Simulation summary

## V3Ni12Al (P-6m2)
r2SCAN results
G: 103 GPa
elastic modulus (E): 269 GPa
Poisson coefficient: 0.30
crystallographic density Dx: 8.43 g/cm^3
inverse volume compressibility: 228 GPa
universal anisotropy factor AU: 0.17

## CaFeRuAs2 (I-4m2)
r2SCAN results
G: 21.4 GPa
elastic modulus (E): 58.8 GPa
Poisson coefficient: 0.38
crystallographic density Dx: 6.23 g/cm^3
inverse volume compressibility: 76.9 GPa
universal anisotropy factor AU: 2.0

## CaZn3(CO3)4 (R32)
r2SCAN results
G: 34.5 GPa
elastic modulus (E): 94.7 GPa
Poisson coefficient: 0.37
crystallographic density Dx: 3.86 g/cm^3
inverse volume compressibility: 116 GPa
universal anisotropy factor AU: 1.3

## ScMgNi2 (Fm-3m)
r2SCAN results
G: 40.6 GPa
elastic modulus (E): 108 GPa
Poisson coefficient: 0.33
crystallographic density Dx: 5.29 g/cm^3
inverse volume compressibility: 108 GPa
universal anisotropy factor AU: 0.83